First-principles data

Calculations on C12H6Te6 [C2/c] with B3LYP yield a theoretical minimum direct band gap of 1.861 eV.

With vdW-DF, we obtain for Pb2STe [R3m] (biaxially strained by -0.5% in the (0001) plane) a theoretical minimum direct band gap of 0.778 eV.

With TPSS, we obtain for Ca4AsSe2Cl [I4/mmm] a theoretical minimum direct band gap of 1.527 eV.

Calculations on Ge2H6O2S [Cmcm] with GW (G0W0@HSE06) yield a theoretical minimum direct band gap of 5.822 eV.

Calculations on Pb6CdSTe6 [R3m] with HSE yield a theoretical minimum direct band gap of 1.054 eV.

With HSE, we obtain for La3CuO6 [P2/m] a theoretical minimum direct band gap of 2.440 eV.

Calculations on La2In2O4I3Br [I4mm] with HSE06+D3 yield a theoretical minimum direct band gap of 1.577 eV.

With GW (G0W0@r2SCAN), we obtain for Ge2S3H2 [R-3] a theoretical minimum direct band gap of 4.727 eV.

Calculations on In2Ga2AlSb5 [C2221] (+1% biaxial strain in the (001) plane) with HSE yield a theoretical minimum direct band gap of 0.599 eV.

With r²SCAN, we obtain for CaAg2SnS4 [I222] a theoretical minimum direct band gap of 1.365 eV.

With evGW0@r2SCAN, we obtain for CuSnCl3 [Pm] a theoretical minimum direct band gap of 3.279 eV.

With HSE, we obtain for NaAu3ZrTe4 [P-42m] (-3.6% biaxial strain in the (100) plane) a theoretical minimum direct band gap of 1.527 eV, a hole eff. mass (directional harmonic avg.) of 0.548 m_e, an energy difference ΔE with respect to the unstrained lattice of 16.39 meV per atom and an average in-plane normal stress (+ tensile, − compressive) of -2.429 GPa.

With HSE, we obtain for Ca2ZrTiO6 [P4/mmm] a theoretical minimum direct band gap of 3.608 eV and a median optical transition energy of 8.579 eV.

With r2SCANh, we obtain for ZnSiP2 [Pna21] (-0.75% [100] uniaxial strain) a theoretical minimum direct band gap of 2.203 eV and a median optical transition energy of 5.436 eV. As measured, unstrained ZnSiP2 (I-42d) has a smallest direct gap of 3.03 eV (80 K, thermoreflection).

With HSE, we obtain for KBrF2 [R-3m] a theoretical minimum direct band gap of 4.430 eV, a C11 of 23.75 GPa, a C12 of 11.03 GPa, a C13 of 15.43 GPa, a C33 of 35.20 GPa and a C44 of -0.39 GPa.

With HISS, we obtain for MgSn2O3 [P3m1] a theoretical minimum direct band gap of 2.529 eV.